Calculated properties

ZnMg30SrO32 in P4/mmm, no. 123 by r2SCAN with spin–orbit coupling -> hole-band spin splitting 0.00 meV, k-linear spin-splitting coefficient of the valence band 0.00 eV Å, spin splitting of the conduction band 0.00 meV, spin-splitting parameter α of the conduction band 0.00 eV Å
Rh2Pd2Pt in Cmcm by r²SCAN -> L* 91, CIELAB a* 0.00, b* 3, CIELAB chroma 3